DFT results

According to DFT-PBEsol, AgCu2B (R3m) has a B_0 of 145 GPa.

According to B3PW91, AlIn5As2Sb4 (P3m1) ((0001)-plane biaxial strain: +2%) has a calculated lowest direct band-gap energy E_dir of 0.424 eV.

At the BLYP level, Rb3KS2 (P-4m2) shows an atomic volume of 41 Å³/atom.

According to DFT-PBEsol, MoPt3 (I4/mmm) has a heat of formation of -0.3 eV/atom.

At the DFT-HSE06 level, Zn3Rh2Y (P6/mmm) shows an atomic volume of 17 Å³/atom.

At the G0W0+BSE level, BaSi4O9 (C2) shows a n(589 nm) with excitonic effects of 1.761.

According to r²SCAN+D3(BJ)-ATM, BeRb2Cs2AsP (R3m) ((0001)-plane biaxial strain: +2.25%) has a static relative permittivity of 9.

At the r²SCAN-L level, NiCu2Sn2 (P-6m2) shows an atomic volume of 17 Å³/atom.

According to DFT-HSE06, Cd4Zn2Se2Te3S (P1) (+2% biaxial strain in the (100) plane) has a calculated lowest direct band-gap energy E_dir of 1.592 eV, a ΔE vs. the undeformed cell of 6.455 meV atom⁻¹ and an average of the two in-plane principal stresses (tension taken as positive) of 1.726 GPa.

At the DFT-r2SCAN level, Ca3As2P (P-62m) (+1.5% uniaxial strain along [0001]) shows an a-axis lattice constant of 7.759 Å, a lattice parameter c of 5.936 Å, a density of 3.231 g/cm^3, a mean nearest-neighbour distance of 2.710 Å, a shortest As–neighbor distance in the first coordination shell of 2.548 Å and a maximum first-shell As–neighbour separation r_max of 2.548 Å.

According to DFT-r2SCAN, CoYLa (Immm) (at a pressure of 4 GPa) (remark: doubtful: the average over energy may be far from the value at the Fermi level itself, and can even change the other way) has a density of states within about 0.2 eV of the Fermi energy of 0.805 states/eV per atom.

At the DFT-PBEsol level, Fe4Cs2Se3S (Amm2) shows a calculated bandgap energy of 0.0 eV.